Simulation summary

According to PBE, the (110) surface of Cs2GeF6 (space group Fm-3m) (13.0 Å film) has a surface energy of 0.1 J/m². At the PBE level, the (010) surface of Pt2AgCu4Al3 (space group Cm) (4.2 Å film) shows a surface energy of 1.2 J/m². According to PBE, a NiCoFe2(110) slab (space group P4/mmm) (8.1-Å-thick slab) (remark: doubtful: it includes the strain energy of another functional's geometry) has a surface energy of 1.8 J/m². According to EAM (force field), a CuTi(11-20) slab (space group P-6m2) (4.0-Å-thick slab) has a surface energy of 1.7 J/m². According to LDA, a potassium chloride(001) slab (15.6-Å-thick slab) has a surface energy of 0.2 J/m². As measured, it has a surface energy of 0.11 J/m² ((001) face, extrapolated to 0 K, cleavage or contact angle). According to r²SCAN, a beta-molybdenum disilicide(0001) slab (11.0-Å-thick slab) (remark: doubtful: it includes the strain energy of another functional's geometry) has a surface energy of 2.1 J/m². At the PBEsol level, the (010) surface of SnSi2N4 (space group P21/m) (4.6 Å film) shows a surface energy of 2.3 J/m². At the PBEsol level, a PtZrSi2(100) slab (space group Pmn2_1) (4.1-Å-thick slab) (remark: doubtful: it includes the strain energy of another functional's geometry) shows a surface energy of 1.5 J/m².